Calculated properties

formula  space group  case  functional  remark  result
m-HfO₂  -  selenium dopant on an oxygen site (Se_O), charge +3, spin 1/2, on the O site with 3 Hf at a mean 2.08 Å, about C1 symmetry, nucleus: O with 4 Hf at 2.11 to 2.27 Å, 2.89 Å from the atom with the most spin  r2SCAN on HSE06 geometries  this charge is never the stable one; in a test radical the isotropic part was over 25% off the all-electron value  isotropic ¹⁷O hyperfine coupling a -9.32 MHz; axial ¹⁷O hyperfine coupling b (A∥ = a + 2b) -3.51 MHz
HfSiO₄  No. 141  nitrogen dopant on an oxygen site complexed with a nitrogen dopant on an oxygen site (N_O–N_O), charge -1, spin 1/2, about C1 symmetry, nucleus: O with 1 Si at 1.63 Å and 2 Hf at 2.12 to 2.25 Å, 2.81 Å from the atom with the most spin  PBEsol on HSE06 geometries  this charge is never the stable one  isotropic ¹⁷O hyperfine coupling a -2.77 MHz; axial ¹⁷O hyperfine coupling b (A∥ = a + 2b) -3.11 MHz; net spin on the atom (in its Voronoi cell) 0.018 electrons
rutile SnO2  P42/mnm  Mo on Sn's site, charge +1, spin 1/2, about D2h symmetry, nucleus: O with 3 Sn at 2.06 Å, 3.61 Å from the atom with the most spin, mean of 4 alike  DD-PBE0 on HSE06 geometries  -  isotropic ¹⁷O hyperfine coupling a -0.90 MHz; axial ¹⁷O hyperfine coupling b (A∥ = a + 2b) 0.22 MHz; quadrupole coupling eQVzz/h of ¹⁷O 6.68 MHz; net spin on the atom (in its Voronoi cell) 0.001 electrons
monoclinic ZrO₂  No. 14  silver dopant on a zirconium site (Ag_Zr), charge +2, spin 1/2, about C1 symmetry, nucleus: O with 3 Zr at 2.07 to 2.13 Å, 2.67 Å from the atom with the most spin  r2SCAN on HSE06 geometries  a lower, rearranged state exists; in a test radical the isotropic part was over 25% off the all-electron value  isotropic ¹⁷O hyperfine coupling a -12.6 MHz; axial ¹⁷O hyperfine coupling b (A∥ = a + 2b) -13.9 MHz